First-principles data

Task: estimate the r²SCAN ΔSCF on r²SCAN+rVV10 geometries result for a surface Mo atom (bonded to 10 Mo, and to N of the adsorbate; 0.1 Å above the adsorbate-free surface's top heavy atom; one of 3 alike) beside the adsorbed product of the step NMe2* → NMe* + CH3* (earlier: NMe2 is adsorbed alone) on clean Mo(110) (coverage 0.89 per nm²) (remark: its lab check passed, but had no case like this; the product may have lower forms).
Answer: Mo 3d5/2 binding energy (referenced to the Fermi level, calibrated to one measured line) 227.87 eV, Mo 3d5/2 core-level shift with respect to the substrate line -0.02 eV, initial-state part of BE(Mo 3d5/2) − BE(substrate Mo 3d5/2) 0.09 eV and screening component of the substrate-referenced molybdenum 3d5/2 binding-energy shift -0.11 eV